DFT-PBEsol gives Pb4MgSeTe4 [I4/mmm] a G_VRH of 25.81 GPa, a Hill Young's modulus E_H of 64.79 GPa, an elastic constant C11 of 76.69 GPa, an elastic constant C12 of 46.39 GPa and an elastic constant C13 of 7.65 GPa.
PET-OMat-S+D3(BJ) (machine-learned potential) predicts that Ge2Sn3S6Se4 [P3m1] has a G_VRH of 18.38 GPa, a Hill Young's modulus E_H of 47.83 GPa, an elastic constant C11 of 114.1 GPa, an elastic constant C12 of 47.41 GPa, an elastic constant C13 of 20.68 GPa and an elastic constant C33 of 33.47 GPa.